Computed values

When a C–S defect pair (CSi–SO) in α-quartz SiO2 (P3221, no. 154) (charge -1, spin 1/2, about C1 symmetry, nucleus: O with 1 C at 1.36 Å and 1 Si at 1.62 Å, 1.36 Å from the atom with the most spin) is calculated with HSE06 (remark: a lower, rearranged state exists), the isotropic hyperfine interaction with the oxygen-17 nucleus is -11.9 MHz, the electron–nuclear dipolar coupling constant T for ¹⁷O (A∥ = A_iso + 2T) is -18.4 MHz, the ¹⁷O NQCC is -9.40 MHz, the asymmetry parameter η is 0.32, the spin density integrated over the atom's Voronoi cell is 0.096 electrons and the atomic s spin population ρs (PAW sphere) is 0.002 electrons. When Zr-site Au (AuZr) in m-ZrO2 (charge 0, spin 1/2, about C1 symmetry, nucleus: O with 3 Zr at 2.08 to 2.18 Å, 2.71 Å from the atom with the most spin) is calculated with PBEsol on HSE06 geometries (remark: this charge is never the stable one), the isotropic hyperfine interaction with the oxygen-17 nucleus is -1.48 MHz, the electron–nuclear dipolar coupling constant T for ¹⁷O (A∥ = A_iso + 2T) is -4.95 MHz, the ¹⁷O NQCC is 0.93 MHz and the spin density integrated over the atom's Voronoi cell is 0.030 electrons. We ran HSE06 on a Ca–S defect pair (CaHf–SO) in monoclinic HfO2 (P21/c, no. 14) (charge -1, spin 1/2, on the O site with 3 Hf at a mean 2.08 Å, about C1 symmetry, nucleus: O with 2 Hf at 1.97 to 2.03 Å and 1 Ca at 2.22 Å, 3.11 Å from the atom with the most spin) (remark: this charge is never the stable one) and found that its isotropic hyperfine interaction with the oxygen-17 nucleus is -5.74 MHz, its electron–nuclear dipolar coupling constant T for ¹⁷O (A∥ = A_iso + 2T) is -2.71 MHz, its ¹⁷O NQCC is -1.14 MHz, its asymmetry parameter η is 0.70, its spin density integrated over the atom's Voronoi cell is 0.018 electrons and its atomic s spin population ρs (PAW sphere) is 0.001 electrons. When Y-site Ni (NiY) in cubic Y2O3 (Ia-3, no. 206) (charge -2, spin 1/2, on the Y site with 6 O at a mean 2.28 Å, about C1 symmetry, nucleus: O with 1 Ni at 2.06 Å and 3 Y at 2.22 to 2.29 Å, 2.06 Å from the atom with the most spin) is calculated with r2SCAN on HSE06 geometries (remark: in a test radical the isotropic part was over 25% off the all-electron value), the isotropic hyperfine interaction with the oxygen-17 nucleus is -25.8 MHz and the electron–nuclear dipolar coupling constant T for ¹⁷O (A∥ = A_iso + 2T) is -5.83 MHz. When a Fe–Zr defect pair (FeGa–ZrGa) in beta-Ga2O3 (charge +1, spin 5/2, on the Ga site with 6 O at a mean 2.00 Å and the Ga site with 6 O at a mean 2.00 Å, about C1 symmetry, nucleus: O with 2 Ga at 1.84 Å and 1 Fe at 1.96 Å, 1.96 Å from the atom with the most spin) is calculated with r2SCAN on HSE06 geometries (remark: in a test radical the isotropic part was over 25% off the all-electron value), the isotropic hyperfine interaction with the oxygen-17 nucleus is -17.9 MHz and the electron–nuclear dipolar coupling constant T for ¹⁷O (A∥ = A_iso + 2T) is -1.71 MHz. We ran HSE06 on a P–Y defect pair (PSi–YHf) in hafnon (HfSiO4) (charge -1, spin 1/2, about C1 symmetry, nucleus: O with 1 P at 1.68 Å and 2 Hf at 2.08 to 2.19 Å, 1.68 Å from the atom with the most spin) (remark: this charge is never the stable one) and found that its isotropic hyperfine interaction with the oxygen-17 nucleus is -142 MHz, its electron–nuclear dipolar coupling constant T for ¹⁷O (A∥ = A_iso + 2T) is -27.0 MHz, its ¹⁷O NQCC is -4.03 MHz, its asymmetry parameter η is 0.40, its spin density integrated over the atom's Voronoi cell is 0.168 electrons and its atomic s spin population ρs (PAW sphere) is 0.016 electrons. We ran HSE06 on an oxygen divacancy (VO–VO) in tetragonal GeO2 (charge +1, spin 1/2, about C2h symmetry, nucleus: O with 3 Ge at 1.85 to 1.95 Å, 3.42 Å from the atom with the most spin, mean of 4 alike) and found that its isotropic hyperfine interaction with the oxygen-17 nucleus is -2.05 MHz, its electron–nuclear dipolar coupling constant T for ¹⁷O (A∥ = A_iso + 2T) is -0.39 MHz, its ¹⁷O NQCC is 7.45 MHz, its asymmetry parameter η is 0.26, its spin density integrated over the atom's Voronoi cell is 0.002 electrons and its net p-electron spin within the atom's projector augmented-wave sphere is 0.001 electrons. When an Al–O defect pair (AlB–ON) in h-BN (P63/mmc, no. 194) (at the measured lattice, charge 0, spin 1/2, about Cs symmetry, nucleus: O with 2 B at 1.43 Å and 1 Al at 1.88 Å, part of the defect, 3.26 Å from the atom with the most spin) is calculated with r2SCAN on HSE06 geometries (remark: in a test radical the isotropic part was over 25% off the all-electron value), the isotropic hyperfine interaction with the oxygen-17 nucleus is -59.2 MHz and the electron–nuclear dipolar coupling constant T for ¹⁷O (A∥ = A_iso + 2T) is -7.07 MHz. We ran HSE06 on a F–Mg defect pair (FO–MgTi) in rutile TiO2 (P42/mnm, no. 136) (charge 0, spin 1/2, about C1 symmetry, nucleus: O with 1 Mg at 2.06 Å and 2 Ti at 2.06 to 2.11 Å, with the most spin) (remark: this charge is never the stable one) and found that its isotropic hyperfine interaction with the oxygen-17 nucleus is -49.0 MHz, its electron–nuclear dipolar coupling constant T for ¹⁷O (A∥ = A_iso + 2T) is -130 MHz, its ¹⁷O NQCC is -14.7 MHz, its asymmetry parameter η is 0.19, its spin density integrated over the atom's Voronoi cell is 0.883 electrons and its atomic s spin population ρs (PAW sphere) is 0.013 electrons. When Al-site Co (CoAl) in α-Al2O3 (charge -2, spin 1, about C3 symmetry, nucleus: O with 3 Al at 1.77 to 1.87 Å and 1 Co at 2.04 Å, 2.04 Å from the atom with the most spin, mean of 3 alike) is calculated with HSE06, the isotropic hyperfine interaction with the oxygen-17 nucleus is -13.2 MHz, the electron–nuclear dipolar coupling constant T for ¹⁷O (A∥ = A_iso + 2T) is -2.50 MHz, the ¹⁷O NQCC is 2.25 MHz, the asymmetry parameter η is 0.68, the spin density integrated over the atom's Voronoi cell is 0.015 electrons and the atomic s spin population ρs (PAW sphere) is 0.003 electrons. When Co on La's site in hexagonal La2O3 (P-3m1) (charge +3, spin 5/2, about Cs symmetry, nucleus: O with 1 Co at 1.80 Å and 3 La at 2.59 to 2.75 Å, 1.8 Å from the atom with the most spin, mean of 2 alike) is calculated with HSE06 (remark: a lower, rearranged state exists), the isotropic hyperfine interaction with the oxygen-17 nucleus is -14.1 MHz, the electron–nuclear dipolar coupling constant T for ¹⁷O (A∥ = A_iso + 2T) is 2.34 MHz, the ¹⁷O NQCC is 2.10 MHz, the asymmetry parameter η is 0.85, the spin density integrated over the atom's Voronoi cell is 0.437 electrons and the atomic s spin population ρs (PAW sphere) is 0.011 electrons. We ran r2SCAN on HSE06 geometries on Ti-site Ni (NiTi) in antiferrodistortive SrTiO3 (charge -2, spin 1, about C4h symmetry, nucleus: O with 1 Ti at 1.82 Å, 1 Ni at 2.04 Å and 4 Sr at 2.70 to 2.76 Å, 2.04 Å from the atom with the most spin, mean of 6 alike) (remark: some of the distortion may be the host's own; in a test radical the isotropic part was over 25% off the all-electron value) and found that its isotropic hyperfine interaction with the oxygen-17 nucleus is -26.4 MHz and its electron–nuclear dipolar coupling constant T for ¹⁷O (A∥ = A_iso + 2T) is -4.39 MHz.